DFT results

formula	symmetry	system	method	result	measured
CsFe₂O₄ (cesium iron oxide)	P1̄, no. 2	-	r2SCAN+U	computed Eg 0.87 eV	-
Al₃PS₃	Cc, no. 9	-	r2SCAN+rVV10	net magnetization 0.00 μB per atom	-
Cs₂Be₂O₃ (cesium beryllium oxide)	Fmm2, no. 42	-	r2SCAN+rVV10	ΔEf -2.28 eV atom⁻¹	-
Zr-Zn-Ga compound Zr₂ZnGa₇	P4mm, no. 99	ISPIN = 1	DFT (PBE)	cell volume per atom 18.0 Å³/atom	-
B₆C₃Ce₂Hf	P6/mmm, no. 191	-	r2SCAN meta-GGA	cell volume per atom 10.9 Å³/atom	-
Gd2S3-type Sc2O3	Pnma	-	r2SCAN meta-GGA	computed minimum direct band gap 2.89 eV	Sc2O3 (cubic, Ia-3): band gap 6.0 eV
KCaBiI₆ (potassium calcium bismuth iodide)	C2, no. 5	-	r2SCAN meta-GGA	net magnetization 0.00 μB per atom	-
MoFeP₂ (molybdenum iron phosphide)	P6₃/mmc, no. 194	-	r2SCAN meta-GGA	highest magnetic moment on any atom 1.81 Bohr magnetons; volume magnetization μ0M 0.00 T; magnitude of the spin polarisation of the Fermi-level density of states 0.0 %; lowest energy among non-FM spin configurations, referenced to FM -10 meV per magnetic atom	-